According to LDA, Hf2ZrS4Se2 [Cm] (remark: doubtful) has a mean electron mass of 0.51 m_e.

At the HSEsol+SOC level, Pb3Zn2S5 [C2/m] shows a mean electron mass of 0.25 m_e.

At the PBEsol+D3(BJ) level, SnSrRb$_2$Te$_4$ [I-42m, no. 121] shows a mean electron mass of 0.40 m_e.

According to TASK, SrLa2ZrO6 [R3] (remark: doubtful) has a mean electron mass of 3.95 m_e.

At the r²SCAN level, Ca$_7$SrN$_4$H$_4$ [R3m, no. 160] shows a mean electron mass of 2.01 m_e.

At the PBEsol level, rubidium hexachlorotellurate(IV) [I4/m, no. 87] shows a mean electron mass of 0.60 m_e.

At the HISS level, CdPb$_2$S$_2$Se [P1, no. 1] (remark: doubtful) shows a mean electron mass of 0.23 m_e.

According to r²SCAN, ordered Cd$_{0.2}$Zn$_{0.8}$O [I-4, no. 82] has a mean electron mass of 0.14 m_e.